- Li12HgCd5S12 (Cmm2): HSE06 hybrid DFT calculated fundamental gap including spin–orbit effects 2.78 eV
- Sr12AuTa7O32 (P1): HSE06 hybrid DFT calculated fundamental gap including spin–orbit effects 3.49 eV, theoretical density 6.28 g/cc, decomposition energy ΔE_d (compound minus competing phases) 91 meV per atom
- GaNbSi22O48 (C2): HSE06 hybrid DFT calculated fundamental gap including spin–orbit effects 4.91 eV